{"formula": "rhombohedral barium metatitanate", "case": "lithium substitutional on barium (Li_Ba)", "xc": "DD-RSH-CAM", "closest lithium–oxygen distance, charge state +3 [Å]": 1.95, "off-center distance of the Li dopant, charge state +3 [Å]": 0.64, "closest lithium–oxygen distance, charge state +1 [Å]": 1.99, "off-center distance of the Li dopant, charge state +1 [Å]": 0.91, "closest lithium–oxygen distance, charge state -1 [Å]": 2.01, "off-center distance of the Li dopant, charge state -1 [Å]": 0.96}
{"formula": "ordered Hf₀.₅Zr₀.₅O₂", "sg": "Cmmm", "case": "lithium substitutional on zirconium (Li_Zr)", "xc": "r2SCAN", "closest lithium–oxygen distance, charge state +2 [Å]": 1.82, "off-center distance of the Li dopant, charge state +2 [Å]": 1.29, "closest lithium–oxygen distance, charge state +1 [Å]": 1.85, "off-center distance of the Li dopant, charge state +1 [Å]": 1.03, "closest lithium–oxygen distance, charge state -2 [Å]": 2.03, "off-center distance of the Li dopant, charge state -2 [Å]": 0.12}